compound & system & theory & remark & result \\
\hline
Hf2Si2O5N2 (amorphous) & reaction Hf-O + HF → Hf-F + H-O of one molecule with one Hf-O bond, at the bond with the lowest TS energy found & PBE0-D3(BJ) on r2SCAN+rVV10 geometries & barely checked against measurements; a learned potential made the glass; probably about 0.2 eV too low, to judge by coupled cluster on molecules; the search is unsure in glasses with a metal; the molecule may have easier ways to react; the attacked bond doesn't fully break & E_act with respect to the molecule's most favorable state next to the bond 0.12 eV \\
Si(100) 2×1 with both atoms of every dimer bearing one Cl & etch step (*Ge)2SiCl2 + Cl(g) → (*Ge)SiCl3 + *Ge• (Cl• breaking the Si-Ge back bond, from the Si side; once the site has reacted with 1 Cl2; Ge in place of two of the site's Si neighbours), lateral cell area of 1.18 nm² & RPBE//r2SCAN+rVV10 & not checked against measurements; includes the strain of a crowded layer; the path was followed in a higher electronic state; without the halogen atom's spin-orbit coupling & energy of reaction, separated reactants to product -2.06 eV \\